Calculated properties

LAK predicts that Nb5GaSn2 intermetallic in I4/mcm, #140 (DFT-r2SCAN optimised crystal structure) has an areal ballistic conductance for transport normal to the (001) plane of 0.406 ×10¹⁵ S/m², an areal ballistic conductance for transport normal to the (100) plane of 0.281 ×10¹⁵ S/m², an areal ballistic conductance for transport normal to the (110) plane of 0.283 ×10¹⁵ S/m², an areal ballistic conductance for transport normal to the (101) plane of 0.399 ×10¹⁵ S/m² and an areal ballistic conductance for transport normal to the (111) plane of 0.386 ×10¹⁵ S/m².
RPBE gives W (remark: not checked against measurements) an areal ballistic conductance for transport normal to the (001) plane of 0.896 ×10¹⁵ S/m², an areal ballistic conductance for transport normal to the (110) plane of 0.818 ×10¹⁵ S/m², an areal ballistic conductance for transport normal to the (111) plane of 0.859 ×10¹⁵ S/m² and a ballistic conductance per area, mean over all planes of 0.858 ×10¹⁵ S/m².
LAK predicts that LaRhIn5 in P4/mmm (r2SCAN structure) has an areal ballistic conductance for transport normal to the (001) plane of 0.308 ×10¹⁵ S/m², an areal ballistic conductance for transport normal to the (100) plane of 0.390 ×10¹⁵ S/m², an areal ballistic conductance for transport normal to the (110) plane of 0.424 ×10¹⁵ S/m², an areal ballistic conductance for transport normal to the (101) plane of 0.383 ×10¹⁵ S/m² and an areal ballistic conductance for transport normal to the (111) plane of 0.405 ×10¹⁵ S/m².
DFT-PBEsol gives SrPdTl2 intermetallic in Cmcm, #63 (r2SCAN cell and atomic positions, with b > c > a) an areal ballistic conductance for transport normal to the (001) plane of 0.454 ×10¹⁵ S/m², an areal ballistic conductance for transport normal to the (100) plane of 0.535 ×10¹⁵ S/m², an areal ballistic conductance for transport normal to the (010) plane of 0.413 ×10¹⁵ S/m², an areal ballistic conductance for transport normal to the (110) plane of 0.526 ×10¹⁵ S/m², an areal ballistic conductance for transport normal to the (101) plane of 0.513 ×10¹⁵ S/m² and an areal ballistic conductance for transport normal to the (011) plane of 0.467 ×10¹⁵ S/m².
DFT-PBEsol predicts that InBi intermetallic in P4/nmm, #129 (DFT-r2SCAN optimised crystal structure) (remark: without dispersion, so weakly bound layers or chains may lie too far apart) has an areal ballistic conductance for transport normal to the (001) plane of 0.198 ×10¹⁵ S/m², an areal ballistic conductance for transport normal to the (100) plane of 0.240 ×10¹⁵ S/m², an areal ballistic conductance for transport normal to the (110) plane of 0.257 ×10¹⁵ S/m², an areal ballistic conductance for transport normal to the (101) plane of 0.232 ×10¹⁵ S/m² and an areal ballistic conductance for transport normal to the (111) plane of 0.253 ×10¹⁵ S/m².
DFT-HSE06 predicts that BaAg in Pnma (r2SCAN structure, axes b < c < a) has an areal ballistic conductance for transport normal to the (001) plane of 0.248 ×10¹⁵ S/m², an areal ballistic conductance for transport normal to the (100) plane of 0.248 ×10¹⁵ S/m², an areal ballistic conductance for transport normal to the (010) plane of 0.284 ×10¹⁵ S/m², an areal ballistic conductance for transport normal to the (110) plane of 0.291 ×10¹⁵ S/m², an areal ballistic conductance for transport normal to the (101) plane of 0.255 ×10¹⁵ S/m² and an areal ballistic conductance for transport normal to the (011) plane of 0.280 ×10¹⁵ S/m².
DFT-PBEsol gives TiNiSi-type LaPtSn in Pnma (r2SCAN structure, axes b < a < c) an areal ballistic conductance for transport normal to the (001) plane of 0.293 ×10¹⁵ S/m², an areal ballistic conductance for transport normal to the (100) plane of 0.330 ×10¹⁵ S/m², an areal ballistic conductance for transport normal to the (010) plane of 0.483 ×10¹⁵ S/m², an areal ballistic conductance for transport normal to the (110) plane of 0.442 ×10¹⁵ S/m², an areal ballistic conductance for transport normal to the (101) plane of 0.324 ×10¹⁵ S/m² and an areal ballistic conductance for transport normal to the (011) plane of 0.453 ×10¹⁵ S/m².
r²SCAN+SOC gives the lutetium osmium boride LuOsB2 in Pnma, #62 (r2SCAN-relaxed structure, b < a < c) an areal ballistic conductance for transport normal to the (001) plane of 0.164 ×10¹⁵ S/m², an areal ballistic conductance for transport normal to the (100) plane of 0.164 ×10¹⁵ S/m², an areal ballistic conductance for transport normal to the (010) plane of 0.165 ×10¹⁵ S/m², an areal ballistic conductance for transport normal to the (110) plane of 0.173 ×10¹⁵ S/m², an areal ballistic conductance for transport normal to the (101) plane of 0.165 ×10¹⁵ S/m² and an areal ballistic conductance for transport normal to the (011) plane of 0.166 ×10¹⁵ S/m².
DFT-PBEsol gives Sc2Ir5SiB2 in P4/mbm (r2SCAN structure) an areal ballistic conductance for transport normal to the (001) plane of 0.567 ×10¹⁵ S/m², an areal ballistic conductance for transport normal to the (100) plane of 0.171 ×10¹⁵ S/m², an areal ballistic conductance for transport normal to the (110) plane of 0.171 ×10¹⁵ S/m², an areal ballistic conductance for transport normal to the (101) plane of 0.537 ×10¹⁵ S/m² and an areal ballistic conductance for transport normal to the (111) plane of 0.512 ×10¹⁵ S/m².
RPBE gives the ruthenium antimonide RuSb in Pnma, #62 (remark: not checked against measurements) an areal ballistic conductance for transport normal to the (111) plane of 0.664 ×10¹⁵ S/m² and a ballistic conductance per area, mean over all planes of 0.609 ×10¹⁵ S/m².
r²SCAN+SOC predicts that RuAl6 intermetallic in Cmcm, #63 (r2SCAN-relaxed structure, b < a < c) has an areal ballistic conductance for transport normal to the (001) plane of 0.316 ×10¹⁵ S/m², an areal ballistic conductance for transport normal to the (100) plane of 0.161 ×10¹⁵ S/m², an areal ballistic conductance for transport normal to the (010) plane of 0.374 ×10¹⁵ S/m², an areal ballistic conductance for transport normal to the (110) plane of 0.305 ×10¹⁵ S/m², an areal ballistic conductance for transport normal to the (101) plane of 0.250 ×10¹⁵ S/m² and an areal ballistic conductance for transport normal to the (011) plane of 0.368 ×10¹⁵ S/m².
DFT-r2SCAN predicts that ZrGa intermetallic in I41/amd, #141 (DFT-r2SCAN optimised crystal structure) has an areal ballistic conductance for transport normal to the (001) plane of 0.219 ×10¹⁵ S/m², an areal ballistic conductance for transport normal to the (100) plane of 0.449 ×10¹⁵ S/m², an areal ballistic conductance for transport normal to the (110) plane of 0.424 ×10¹⁵ S/m², an areal ballistic conductance for transport normal to the (101) plane of 0.443 ×10¹⁵ S/m² and an areal ballistic conductance for transport normal to the (111) plane of 0.422 ×10¹⁵ S/m².
DFT-PBEsol gives the palladium tin phosphide Pd5SnP in P4/mmm, #123 (DFT-r2SCAN optimised crystal structure) an areal ballistic conductance for transport normal to the (001) plane of 0.530 ×10¹⁵ S/m², an areal ballistic conductance for transport normal to the (100) plane of 0.464 ×10¹⁵ S/m², an areal ballistic conductance for transport normal to the (110) plane of 0.523 ×10¹⁵ S/m², an areal ballistic conductance for transport normal to the (101) plane of 0.496 ×10¹⁵ S/m² and an areal ballistic conductance for transport normal to the (111) plane of 0.511 ×10¹⁵ S/m².
r²SCAN+SOC gives the hafnium copper silicide HfCuSi in Pnma, #62 (r2SCAN-relaxed structure, b < a < c) an areal ballistic conductance for transport normal to the (001) plane of 0.334 ×10¹⁵ S/m², an areal ballistic conductance for transport normal to the (100) plane of 0.468 ×10¹⁵ S/m², an areal ballistic conductance for transport normal to the (010) plane of 0.370 ×10¹⁵ S/m², an areal ballistic conductance for transport normal to the (110) plane of 0.392 ×10¹⁵ S/m², an areal ballistic conductance for transport normal to the (101) plane of 0.436 ×10¹⁵ S/m² and an areal ballistic conductance for transport normal to the (011) plane of 0.367 ×10¹⁵ S/m².
r²SCAN+SOC predicts that the barium zinc silicide BaZnSi in P63/mmc, #194 (DFT-r2SCAN optimised crystal structure) has an areal ballistic conductance for transport normal to the (0001) plane of 0.0774 ×10¹⁵ S/m², an areal ballistic conductance for transport normal to the (10-10) plane of 0.152 ×10¹⁵ S/m², an areal ballistic conductance for transport normal to the (11-20) plane of 0.152 ×10¹⁵ S/m² and an areal ballistic conductance for transport normal to the (10-11) plane of 0.146 ×10¹⁵ S/m².
LAK predicts that LaPtGa in Pnma (r2SCAN structure, axes b < a < c) has an areal ballistic conductance for transport normal to the (111) plane of 0.337 ×10¹⁵ S/m².